Calculated properties

the gas-phase dissociation ZnH(OiPr) → Zn(OiPr) + H was studied in B2GP-PLYP-D3(BJ)//ωB97X-D3(BJ) (remark: not checked against measurements), where its bond dissociation energy D_0 equals 3.34 eV.

the gas-phase dissociation Mo(PhEt)(CO)2 → Mo(PhEt)(CO) + CO (PhEt: ethylbenzene) was studied in r2SCAN-D4//ωB97X-D3(BJ) (remark: not checked against measurements), where its bond dissociation energy D_0 equals 2.38 eV.

the FeBr(CO) + Br channel of gas-phase FeBr₂(CO) dissociation was studied in PBE0-D3(BJ)//ωB97X-D3(BJ) (remark: not checked against measurements), where its bond dissociation energy D_0 equals 2.92 eV.

Within B2GP-PLYP-D3(BJ)//ωB97X-D3(BJ), the RuCl₂(NH₂) + Cl channel of gas-phase RuCl₃(NH₂) dissociation (remark: not checked against measurements) is found to have a bond dissociation energy D_0 of 2.79 eV.

the gas-phase dissociation GaH2(OEt) → GaH(OEt) + H was studied in B2GP-PLYP-D3(BJ)//ωB97X-D3(BJ) (remark: not checked against measurements), where its bond dissociation energy D_0 equals 3.30 eV.

Within ωB97M-V//ωB97X-D3(BJ), the gas-phase dissociation InMe(OtBu) → InMe + OtBu (remark: not checked against measurements) is found to have a bond dissociation energy D_0 of 1.93 eV.

Within r2SCAN-D4//ωB97X-D3(BJ), the gas-phase dissociation SnMe3(OSiMe3) → SnMe3 + OSiMe3 (remark: not checked against measurements) is found to have a bond dissociation energy D_0 of 4.10 eV.

Within r2SCAN-D4//ωB97X-D3(BJ), the gas-phase dissociation ZnCl2(NMe3) → ZnCl(NMe3) + Cl (remark: not checked against measurements) is found to have a bond dissociation energy D_0 of 4.63 eV.

the gas-phase dissociation MoCp(CO)2 → Mo(CO)2 + Cp was studied in ωB97M-V//ωB97X-D3(BJ) (remark: not checked against measurements; a ground state's spin is unsure), where its bond dissociation energy D_0 equals 4.48 eV.

the gas-phase dissociation SiBr → Si + Br was studied in CCSD(T)//ωB97X-D3(BJ) (remark: not checked against measurements), where its bond dissociation energy D_0 equals 3.67 eV.

the gas-phase dissociation ZnCl2(OH2) → ZnCl(OH2) + Cl was studied in B2GP-PLYP-D3(BJ)//ωB97X-D3(BJ) (remark: not checked against measurements), where its bond dissociation energy D_0 equals 4.51 eV.

the BaCl + Cl channel of gas-phase BaCl₂ dissociation was studied in CCSD(T)//ωB97X-D3(BJ) (remark: not checked against measurements), where its bond dissociation energy D_0 equals 4.94 eV.

the gas-phase dissociation As(OMe) → As + OCH3 was studied in PBE0-D3(BJ)//ωB97X-D3(BJ) (remark: not checked against measurements), where its bond dissociation energy D_0 equals 2.63 eV.

Within B2GP-PLYP-D3(BJ)//ωB97X-D3(BJ), the gas-phase dissociation AlHI2 → AlI2 + H (remark: not checked against measurements) is found to have a bond dissociation energy D_0 of 3.27 eV.

the gas-phase dissociation SnH2Me2 → SnH2Me + CH3 was studied in CCSD(T)//ωB97X-D3(BJ) (remark: not checked against measurements), where its bond dissociation energy D_0 equals 2.96 eV.

the reaction Pt(CO)₂(PF₃)(g) → Pt(CO)(PF₃)(g) + CO(g) was studied in ωB97M-V//ωB97X-D3(BJ) (remark: not checked against measurements), where its bond dissociation energy D_0 equals 1.10 eV.

the Nb(O)H + H channel of gas-phase Nb(O)H₂ dissociation was studied in CCSD(T)//ωB97X-D3(BJ) (remark: not checked against measurements; some of this molecule's thresholds have a large triples correction), where its bond dissociation energy D_0 equals 2.92 eV.

InS → In + S (gas phase) was studied in B2GP-PLYP-D3(BJ)//ωB97X-D3(BJ) (remark: not checked against measurements), where its bond dissociation energy D_0 equals 3.04 eV.

the gas-phase dissociation FeI(CO)2 → FeI(CO) + CO was studied in ωB97M-V//ωB97X-D3(BJ) (remark: not checked against measurements), where its bond dissociation energy D_0 equals 0.75 eV.

Within r2SCAN-D4//ωB97X-D3(BJ), the reaction InCl₃(OH₂)(g) → InCl₃(g) + H₂O(g) (remark: not checked against measurements) is found to have a bond dissociation energy D_0 of 0.83 eV.

Within CCSD(T)//ωB97X-D3(BJ), the GeH(PH₃) + H channel of gas-phase GeH₂(PH₃) dissociation (remark: not checked against measurements) is found to have a bond dissociation energy D_0 of 2.94 eV.

the gas-phase dissociation Hhfac → CF3CCHC(O)CF3 + OH (parent molecule: hexafluoroacetylacetone (enol)) was studied in ωB97M-V//ωB97X-D3(BJ) (remark: not checked against measurements), where its bond dissociation energy D_0 equals 5.23 eV.

Within PBE0-D3(BJ)//ωB97X-D3(BJ), the gas-phase dissociation ZrCp(NH2)2 → ZrCp(NH2) + NH2 (remark: not checked against measurements) is found to have a bond dissociation energy D_0 of 4.20 eV.

Within PBE0-D3(BJ)//ωB97X-D3(BJ), the gas-phase dissociation BH2(SiMe3) → BH2 + SiMe3 (remark: not checked against measurements) is found to have a bond dissociation energy D_0 of 3.58 eV.

the dissociation of gaseous B(OH₂) into B and H₂O was studied in B2GP-PLYP-D3(BJ)//ωB97X-D3(BJ) (remark: not checked against measurements; the neutral has a lower form), where its bond dissociation energy D_0 equals 0.17 eV.

Within CCSD(T)//ωB97X-D3(BJ), the gas-phase dissociation ZnEt2 → ZnEt + C2H5 (remark: not checked against measurements) is found to have a bond dissociation energy D_0 of 2.92 eV.

Within r2SCAN-D4//ωB97X-D3(BJ), the InClI + I channel of gas-phase InClI₂ dissociation (remark: not checked against measurements) is found to have a bond dissociation energy D_0 of 2.52 eV.

Within PBE0-D3(BJ)//ωB97X-D3(BJ), the TiH₃ + Cl channel of gas-phase TiH₃Cl dissociation (remark: not checked against measurements) is found to have a bond dissociation energy D_0 of 4.40 eV.

the GeH₂(OH) + H channel of gas-phase GeH₃(OH) dissociation was studied in B2GP-PLYP-D3(BJ)//ωB97X-D3(BJ) (remark: not checked against measurements), where its bond dissociation energy D_0 equals 3.46 eV.

Within PBE0-D3(BJ)//ωB97X-D3(BJ), the gas-phase dissociation GeMeCl3 → GeCl3 + CH3 (remark: not checked against measurements) is found to have a bond dissociation energy D_0 of 3.25 eV.

the gas-phase dissociation InH3(PH3) → InH3 + PH3 was studied in CCSD(T)//ωB97X-D3(BJ) (remark: not checked against measurements), where its bond dissociation energy D_0 equals 0.39 eV.

the gas-phase dissociation SiH2(OSiH3) → SiH2 + SiH3O was studied in r2SCAN-D4//ωB97X-D3(BJ) (remark: not checked against measurements), where its bond dissociation energy D_0 equals 4.61 eV.